First-principles data

r2SCAN run on Li₃Mn₃RhS₈ [R3̄m] finished: size of the Mn NMR quadrupolar coupling C_Q = 12.5 MHz, highest nuclear quadrupole resonance frequency of manganese = 3.50 MHz, electric field gradient V_zz at Rh = -0.47 ×10²¹ V/m², (V_xx − V_yy)/V_zz at the Rh site = 0.31
r2SCAN run on Heusler UAu₂In finished: abs. cross section per particle volume (small sphere in water, 400–700 nm) = 23 μm²/μm³, abs. cross section per particle volume (small sphere in water, 700–1350 nm) = 3.7 μm²/μm³
r2SCAN run on Sr₃Ir₂Ga₉ [Immm] finished: imaginary part of the interband dielectric function at 3 eV = 14, imaginary part of the interband dielectric function at 5 eV = 7.2
r2SCAN run on CaScO(BO₃) [Pnma] finished: size of the Sc NMR quadrupolar coupling C_Q = 26.3 MHz, highest nuclear quadrupole resonance frequency of scandium = 5.64 MHz, electric field gradient V_zz at B = 2.74 ×10²¹ V/m², (V_xx − V_yy)/V_zz at the B site = 0.09, size of the B NMR quadrupolar coupling C_Q = 2.69 MHz, highest nuclear quadrupole resonance frequency of boron = 1.35 MHz